DFT results

amorphous SiO2 with 4.1×10¹⁴ OH/cm², reaction O-H* + RuO4 → O-RuO3(OH)* at a full inhibitor layer of trimethoxy(propyl)silane (bound by Si(nPr)(OMe)3 + H* → SiC5H13O2* + CH4O; 2.8 per nm²), 1.45 nm² cell, gas at 10 Pa by transition-state theory on HSE06-D3(BJ)//r²SCAN+rVV10 (remark: not checked against measurements; an unconfirmed saddle; its electronic state is in doubt; one patch of a glass that a learned potential made; the product can fall back, so it assumes a further step that takes 1 s; the slab has a lower form; with estimated vibrations) → log10 of the net rate per site in s⁻¹, ignoring competing reactions (150 °C) -33.9, log10 of the net rate per site in s⁻¹, ignoring competing reactions (250 °C) -29.8, log10 of the net rate per site in s⁻¹, ignoring competing reactions (350 °C) -26.9
clean ruthenium (0001) surface, reaction Ru(EtCp)2 → C14H17Ru* + H* (by C-H scission; Ru(EtCp)2 = bis(ethylcyclopentadienyl)ruthenium) at a full inhibitor layer of hexafluoroacetylacetone (enol) (bound by Hhfac → C5HO2F6* + ½ H2; 2.5 per nm²), less one molecule per cell,, 1.57 nm² cell, gas at 10 Pa by transition-state theory on rev-vdW-DF2//r²SCAN+rVV10 (remark: not checked against measurements; assumes that the H is carried off; with estimated vibrations) → log10 of the net rate per site in s⁻¹, ignoring competing reactions (150 °C) 4.2, log10 of the net rate per site in s⁻¹, ignoring competing reactions (250 °C) 4.1, log10 of the net rate per site in s⁻¹, ignoring competing reactions (350 °C) 4.1
a-Si3N4 surface bearing 4.3 NH2 groups and 4.3 NH groups per nm², reaction C4H11N* → C4H8 + H2N* + H* at a full inhibitor layer of butylamine (bound by BuNH2 → C4H11N*; 1.7 per nm²), 1.16 nm² cell by transition-state theory on r²SCAN+rVV10 (remark: this method missed its lab check on layers' densities and losses; its edge-sharing tetrahedra may be unusually reactive; one patch of a glass that a learned potential made; other bonds change too; the initial surface has a lower form; the loss may only thin the layer; the slab has a lower form) → log10 of the net rate per site in s⁻¹, ignoring competing reactions (150 °C) -5.4, log10 of the net rate per site in s⁻¹, ignoring competing reactions (250 °C) -2.0, log10 of the net rate per site in s⁻¹, ignoring competing reactions (350 °C) 0.3, log10 of the net rate per site in s⁻¹, ignoring competing reactions (450 °C) 2.0